r2SCAN ΔSCF on r2SCAN+rVV10 geometries run on α-cristobalite SiO2(101) containing 4.9 Si–H bonds per nm², O atom (in C5H9O2; bonded to H and C; donating an H bond to O) of reacted acetylacetone (enol) (turned into C5H9O2 (with H from the slab, on Si)), coverage 0.61 per nm² (remark: its lab check passed, but had no case like this; other products may be lower) finished: O 1s core ionization energy (relative to the vacuum level of the surface with no adsorbate, calibrated using one experimental peak) = 538.07 eV, ΔBE(O 1s) vs. the substrate peak = 0.34 eV, O 1s XPS shift due to initial-state effects, measured from the substrate's own peak = 0.10 eV, ΔBE_final(O 1s) vs. substrate peak = 0.24 eV